We ran a mean-field microkinetic model on optB88-vdW//rev-vdW-DF2 (worse than guessing on published processes) on thermal ALD of Ir on Ir(111) using sequential pulses of Ir(EtCp)(CHD), NH₃ and H₂ (doses: 10 Pa for 2 s then 100 Pa for 10 s then 100 Pa for 10 s, with 5 s purges, chd: 1,3-cyclohexadiene) (remark: this model missed its lab check; the model has no sink for the precursor's carbon, so any that stays limits growth; no growth of Ir; that may be false, as this functional puts deposition too far uphill) and found that its net Ir growth per cycle (200 °C) is 0.00 atoms/nm².